{"formula": "Ba₂LaAl₂As₄", "sg": "C2/m", "xc": "r2SCAN+rVV10", "lightness (L*)": 63, "redness (a*)": 0.00, "CIELAB b*": -4, "chroma (C*ab)": 4}
{"formula": "GaAlS3", "sg": "Cc", "xc": "r²SCAN", "electron effective mass mn* (density of states) [mₑ]": 0.43, "conduction-band effective DOS at 300 K [cm^-3]": 7.1e+18, "energy separation between the two lowest conduction bands [eV]": 0.23, "hole effective mass [mₑ]": 1.7, "m*_DOS,h [mₑ]": 3.8, "VB effective density of states at 300 K [cm^-3]": 1.9e+20}
{"formula": "Ti2TaZn", "sg": "P4/mmm", "xc": "r²SCAN", "intensity reflection coefficient at 450 nm [%]": 52, "intensity reflection coefficient at 550 nm [%]": 56, "intensity reflection coefficient at 633 nm [%]": 53, "intensity reflection coefficient at 650 nm [%]": 54}
{"formula": "Pb₇Br₂F₁₂", "sg": "P6̄", "xc": "r2SCAN shifted to the HSE06 gap+SOC", "photon energy hν at the 1 per micron onset of direct absorption [eV]": 4.74, "calculated onset–gap separation (E_onset − E_gap) [eV]": 0.06, "photon energy hν at the 10 per micron onset of direct absorption [eV]": 4.93, "direct optical absorption coefficient α at λ = 589 nm [per μm]": 0.00, "theoretical maximum power conversion efficiency of a 0.5 μm thick solar cell from direct absorption [%]": 0.0}
{"formula": "Pd8Bi2Te", "sg": "C2/m", "xc": "r²SCAN", "Vzz at the Bi nucleus [×10²¹ V/m²]": -17.4, "EFG asymmetry parameter η at the Bi site": 0.51, "absolute value of eQV_zz/h at the bismuth nucleus [MHz]": 178, "highest ν_NQR(Bi) [MHz]": 29.0, "Vzz at the Te nucleus [×10²¹ V/m²]": -3.73, "EFG asymmetry parameter η at the Te site": 0.35}
{"formula": "Mg₅Rh₂", "sg": "R3̄m", "xc": "r²SCAN", "ΔEf [eV atom⁻¹]": -0.38}
{"formula": "indium(III) telluride", "sg": "P6₁", "measured": "In2Te3 (F-43m): hole mass 1.23 m_e (300 K)", "xc": "r2SCAN+rVV10", "basal-plane hole effective mass [mₑ]": 1.3, "hole effective mass along the c axis [mₑ]": 1.1}
{"formula": "Ba₂SrAl₂Sn₂", "sg": "Immm", "xc": "r²SCAN", "bare Drude plasma energy [eV]": 2.04, "minimum unscreened ħω_p over polarizations [eV]": 0.74, "lowest volume plasmon energy Ep [eV]": 10.50, "interband absorption onset energy [eV]": 0.37, "absorptance averaged over the solar spectrum in the opaque limit [%]": 58, "luminous transmittance T_lum for a 10 nm thin film [%]": 28}
{"formula": "X2-scandium oxyorthosilicate", "xc": "r²SCAN", "mh* (2° from c) [mₑ]": 1.9, "hole mass along the b-axis [mₑ]": 18, "effective hole mass along a direction tilted 2° from the normal to the b–c plane [mₑ]": 32}
{"formula": "Y₆ZrS₈", "sg": "Fm3̄m", "xc": "HSE06", "calculated band-gap energy [eV]": 0.00}
{"formula": "Cs₃BiF₇", "sg": "Cm", "xc": "r²SCAN", "F 2p orbital occupancy per atom": 5.7, "occupied F 2p band centre relative to the VBM [eV]": -2.95}
{"formula": "Sr₂NiPt₂", "sg": "Immm", "xc": "r²SCAN", "lightness (L*)": 74, "redness (a*)": 0.00, "CIELAB b*": 2, "chroma (C*ab)": 2}